Computed values

At the r²SCAN level, cubic ScZrCo₄ [F-43m] shows a mean atomic volume of 13.7 A^3/atom.